antifluorite Be<sub>2</sub>B, (111) slab, thickness t = 10.6 Å by r2SCAN+D3(BJ) → mean density of states in a window of roughly ±0.2 eV centred on E<sub>F</sub> 0.290 states/eV per atom
CaMnSi (space group P4/nmm, #129), (100) slab, thickness t = 5.9 Å by PBE → mean density of states in a window of roughly ±0.2 eV centred on E<sub>F</sub> 0.696 states/eV per atom, spin polarisation of the electronic states near the Fermi level 1.60 %, maximum atom-resolved spin moment 2.448 μ_B
AgCu2AuSn2 (space group I4mm), (100) surface, 8.2 Å film by PBEsol → mean density of states in a window of roughly ±0.2 eV centred on E<sub>F</sub> 0.373 states/eV per atom
Sb, (0001) film, about 15 Å thick, with Ge for the outermost Sb by PBEsol (remark: doubtful) → mean density of states in a window of roughly ±0.2 eV centred on E<sub>F</sub> 0.567 states/eV per atom
Ni<sub>2</sub>Cu<sub>3</sub>Al<sub>5</sub> (space group P4/mmm, #123), (110) slab, thickness t = 8.3 Å by PBE → mean density of states in a window of roughly ±0.2 eV centred on E<sub>F</sub> 0.367 states/eV per atom
lautite (CuAsS), (001) slab, thickness t = 8.0 Å by LDA → mean density of states in a window of roughly ±0.2 eV centred on E<sub>F</sub> 0.541 states/eV per atom
TiAl (space group C2/m, #12), (010) slab, thickness t = 4.4 Å by PBEsol → mean density of states in a window of roughly ±0.2 eV centred on E<sub>F</sub> 0.930 states/eV per atom
Li5Bi (space group R32), (10-10) surface, 4.5 Å film by PBEsol → mean density of states in a window of roughly ±0.2 eV centred on E<sub>F</sub> 0.393 states/eV per atom
CrTiHfN<sub>3</sub> (space group Imm2, #44) by r2SCAN → mean density of states in a window of roughly ±0.2 eV centred on E<sub>F</sub> 0.301 states/eV per atom, spin polarisation of the electronic states near the Fermi level -25.64 %, maximum atom-resolved spin moment 2.819 μ_B
YNi2Si2 (space group I4/mmm) by PBE → mean density of states in a window of roughly ±0.2 eV centred on E<sub>F</sub> 0.612 states/eV per atom
Au<sub>2</sub>Ag, film with its surfaces parallel to the (0001) planes, parent-cubic {111} orientation, thickness of about 14 Å, with replacement of the outermost gold by nickel by PBEsol → mean density of states in a window of roughly ±0.2 eV centred on E<sub>F</sub> 1.300 states/eV per atom, spin polarisation of the electronic states near the Fermi level -74.11 %, maximum atom-resolved spin moment 0.588 μ_B
PtCu5 (space group Cmmm), (010) surface, 21.5 Å film by PBEsol (remark: doubtful: the k-mesh, or the interpolation on it, may be too coarse) → mean density of states in a window of roughly ±0.2 eV centred on E<sub>F</sub> 0.352 states/eV per atom